crystal, symmetry, case, method, remark, result
ZnNiY2O6, "R-3, #148", "substitutional Cd impurity at the Zn site, 1 in every 4 substituted", PBEsol+DMFT, -, largest lasting moment of a d shell in the paramagnet 0.046 μB; largest instantaneous moment of a d shell 1.191 μB
Cu2NiCo, "P3m1, #156", "(11-20)-oriented surface, film thickness 3.7 Å", PBEsol+DMFT, -, largest lasting moment of a d shell in the paramagnet 1.508 μB; largest instantaneous moment of a d shell 1.831 μB; mass enhancement of the quasiparticles 4.053
Ga4Rh, "P-42_1c, #114", "(001)-oriented surface, film thickness 6.5 Å", PBEsol+DMFT, -, largest lasting moment of a d shell in the paramagnet 0.042 μB; largest instantaneous moment of a d shell 1.155 μB; mass enhancement of the quasiparticles 1.033
NiTe, "R3m, #160", "(11-20)-oriented surface, film thickness 10.3 Å", PBEsol+DMFT, -, largest lasting moment of a d shell in the paramagnet 0.111 μB; largest instantaneous moment of a d shell 0.998 μB; mass enhancement of the quasiparticles 1.350
PdMn2N, "C2/m, #12", "substitutional O impurity at the N site, 1 in every 8 substituted", PBEsol+DMFT, -, largest lasting moment of a d shell in the paramagnet 3.706 μB; largest instantaneous moment of a d shell 3.871 μB
PdScGe, "P31m, #157", "substitutional As impurity at the Ge site (next to 6 Pd and 3 Sc), 1 in every 9 substituted", PBEsol+DMFT, -, largest lasting moment of a d shell in the paramagnet 0.031 μB; largest instantaneous moment of a d shell 0.773 μB
Heusler AlNi2Sc, -, "(110)-oriented surface, film thickness 4.2 Å", PBEsol+DMFT, -, largest lasting moment of a d shell in the paramagnet 0.039 μB; largest instantaneous moment of a d shell 0.969 μB; mass enhancement of the quasiparticles 1.109
PtPd5As, P4/mmm, -, PBEsol+DMFT, -, largest lasting moment of a d shell in the paramagnet 0.046 μB; largest instantaneous moment of a d shell 0.740 μB
NiAs-type SnIr, "P6_3/mmc, #194", "substitutional Mn impurity at the Ir site, 5.56% Mn-doped", PBEsol+DMFT, -, largest lasting moment of a d shell in the paramagnet 3.591 μB; largest instantaneous moment of a d shell 3.721 μB
AlFeRuMn, "R3m, #160", "neutral Fe vacancy, 32-atom supercell", PBEsol+DMFT, -, largest lasting moment of a d shell in the paramagnet 2.726 μB; largest instantaneous moment of a d shell 3.100 μB
Mo5Ir4Rh, P4/mmm, "(110) surface, 3.9 Å film", PBEsol+DMFT, -, largest lasting moment of a d shell in the paramagnet 0.129 μB; largest instantaneous moment of a d shell 1.798 μB; mass enhancement of the quasiparticles 1.090
MoRu6Co3, P3m1, "Au substituting for Ru (site 4 of 6), 16.7% Au", PBEsol+DMFT, -, largest lasting moment of a d shell in the paramagnet 0.713 μB; largest instantaneous moment of a d shell 1.759 μB
Ni3Fe3Mn, "R3m, #160", -, PBEsol+DMFT, -, largest lasting moment of a d shell in the paramagnet 2.546 μB; largest instantaneous moment of a d shell 3.072 μB
2H-NbS2, "P6_3/mmc, #194", "substitutional Sc impurity at the Nb site, 25% Sc-doped", PBEsol+DMFT, -, largest lasting moment of a d shell in the paramagnet 0.283 μB; largest instantaneous moment of a d shell 1.696 μB
CrCuBaTeS2, "P2_1/m, #11", -, PBEsol+DMFT, -, largest lasting moment of a d shell in the paramagnet 3.308 μB; largest instantaneous moment of a d shell 3.504 μB
PtPdSb2, "P-3m1, #164", "(10-10)-oriented surface, film thickness 3.6 Å", PBEsol+DMFT, -, largest lasting moment of a d shell in the paramagnet 0.016 μB; largest instantaneous moment of a d shell 0.700 μB; mass enhancement of the quasiparticles 1.005
Al4CuCo, "P3m1, #156", "neutral antisite Cu on the Al sublattice (next to 6 Al, 3 Co and 3 Cu), 24-atom supercell", PBEsol+DMFT, -, largest lasting moment of a d shell in the paramagnet 0.361 μB; largest instantaneous moment of a d shell 1.406 μB
D022 Al3Nb, "I4/mmm, #139", "substitutional Cd impurity at the Nb site, 20% Cd-doped", PBEsol+DMFT, -, largest lasting moment of a d shell in the paramagnet 0.047 μB; largest instantaneous moment of a d shell 1.733 μB
AlRuCrHf, "F-43m, #216", "substitutional Ti impurity at the Cr site, 1 in every 8 substituted", PBEsol+DMFT, -, largest lasting moment of a d shell in the paramagnet 3.121 μB; largest instantaneous moment of a d shell 3.412 μB
AlPt2Mn, "P4/mmm, #123", -, PBEsol+DMFT, not the ground state, largest lasting moment of a d shell in the paramagnet 3.875 μB; largest instantaneous moment of a d shell 3.977 μB
ZrCrCN, "R3m, #160", "neutral Zr vacancy, 28-atom supercell", PBEsol+DMFT, not the ground state, largest lasting moment of a d shell in the paramagnet 2.602 μB; largest instantaneous moment of a d shell 2.966 μB
Pt3Co2, "I4/mmm, #139", -, PBEsol+DMFT, -, largest lasting moment of a d shell in the paramagnet 1.313 μB; largest instantaneous moment of a d shell 1.806 μB
Mn2B, "I4/mcm, #140", "substitutional Mg impurity at the Mn site, 1 in every 16 substituted", PBEsol+DMFT, -, largest lasting moment of a d shell in the paramagnet 1.084 μB; largest instantaneous moment of a d shell 2.229 μB
MoN, Pm-3m, -, PBEsol+DMFT, -, largest lasting moment of a d shell in the paramagnet 0.068 μB; largest instantaneous moment of a d shell 1.703 μB
Co3FeSr4N8, "Cm, #8", -, PBEsol+DMFT, -, largest lasting moment of a d shell in the paramagnet 0.422 μB; largest instantaneous moment of a d shell 1.896 μB; mass enhancement of the quasiparticles 1.318
Co2PdCu3Sn2, Fmmm, -, PBEsol+DMFT, -, largest lasting moment of a d shell in the paramagnet 0.707 μB; largest instantaneous moment of a d shell 1.514 μB; mass enhancement of the quasiparticles 1.869
Fe2NbBa3O9, "P-3m1, #164", -, PBEsol+DMFT, -, largest lasting moment of a d shell in the paramagnet 4.276 μB; largest instantaneous moment of a d shell 4.367 μB
Hf3Si, -, "slab model of the (111) surface, approximately 7 Å thick, with Nb on the outermost Hf sites", PBEsol+DMFT, -, largest lasting moment of a d shell in the paramagnet 0.174 μB; largest instantaneous moment of a d shell 1.774 μB
Au2RhSc, "I4/mmm, #139", "(100)-oriented surface, film thickness 3.9 Å", PBEsol+DMFT, -, largest lasting moment of a d shell in the paramagnet 0.073 μB; largest instantaneous moment of a d shell 1.180 μB; mass enhancement of the quasiparticles 1.069
Heusler Co2MnSi, "Fm-3m, #225", "substitutional Cr impurity at the Co site, 1 in every 16 substituted", PBEsol+DMFT, -, largest lasting moment of a d shell in the paramagnet 3.317 μB; largest instantaneous moment of a d shell 3.514 μB
C40 VSi2, "P6_422, #181", "(11-20)-oriented surface, film thickness 5.3 Å", PBEsol+DMFT, -, largest lasting moment of a d shell in the paramagnet 0.692 μB; largest instantaneous moment of a d shell 1.994 μB; mass enhancement of the quasiparticles 1.347
L12 FeNi3, -, "substitutional Rh impurity at the Fe site, 1 in every 8 substituted", PBEsol+DMFT, -, largest lasting moment of a d shell in the paramagnet 2.610 μB; largest instantaneous moment of a d shell 2.802 μB